## Li4OBr2 (I4/mmm), zinc atom occupying a lithium lattice site (10-fold site), substitution level 1/36
GGA-PBEsol results
remark: doubtful: the moment doesn't fit the electron count, so bands are partly filled on this k-mesh
net spin magnetisation per cell: 0.750 Bohr magnetons
maximum local spin moment: 0.131 Bohr magnetons

## ordered Ga0.2Al0.8N (I-4), (100) facet, 13.9 Å thick layer
HSE06 results
calculated bandgap energy: 1.99 eV

## tantalum copper germanide TaCuGe (Pnma), (001) facet, 7.4 Å thick layer
HSE12s+SOC results
calculated bandgap energy: 0.00 eV

## MgCd2S2Te (Cm)
r²SCAN results
calculated bandgap energy: 0.59 eV

## In5N2PAs2 (R3m), (11-20) facet, 7.9 Å thick layer
GGA-PBEsol results
surface energy γ: 0.41 J/m2

## VTi3C3N (R3m), (11-20) facet, 6.0 Å thick layer
r²SCAN results
work function: 3.75 eV

## ordered In0.25Ga0.75P0.25As0.75 (Pmm2), silicon atom occupying a gallium lattice site (next to 3 As and 1 P), substitution level 1/12
HSE06 results
remark: doubtful
substitution energy: 1.93 eV

## Nb3Mo2Ru intermetallic, (010)-oriented film, ~14 Å slab cut parallel to the {110} planes of the cubic parent structure
rev-vdW-DF2 results
calculated bandgap energy: 0.00 eV

## ordered InSe0.75S0.25 (P2/m), free-standing 2D crystal, 1 layer thick
HSE12s results
calculated minimum direct energy gap: 2.493 eV

## ScNbCo4 intermetallic (F-43m), zinc atom occupying a cobalt lattice site, substitution level 1/16
GGA-PBEsol results
average DOS within approximately ±0.4 eV of the Fermi level: 1.263 states/eV per atom

## ordered TlOCl0.5Br0.5 (Pmm2), free-standing 2D crystal, 3 ML
HSE06+D3 results
nearest-neighbor distance averaged over all atoms: 2.350 Å
vertical distance between the top and bottom atoms: 23.38 Å
average interlayer distance d: 8.721 Å

## TiMo6Al intermetallic (C2/m), neutral interstitial oxygen, 24 atoms/cell
TM results
average DOS within approximately ±0.4 eV of the Fermi level: 0.647 states/eV per atom

## Ni2CuSb (Fm-3m), neutral Ni vacancy, 32-atom cell
LDA results
average DOS within approximately ±0.4 eV of the Fermi level: 0.533 states/eV per atom

## Au2CuSn4 intermetallic (C2/m), neutral tin self-interstitial, 28-atom cell, μ_i = μ_i(pure element)
HSE06 results
remark: doubtful: it includes the strain energy of another functional's geometry
E_form: 1.72 eV

## LuWN3 (C2/c)
r²SCAN results
enthalpy of formation: -1.21 eV/atom

## MoNi5 intermetallic (Cmmm), (100) facet, 3.6 Å thick layer
SCAN+rVV10 results
work function: 5.04 eV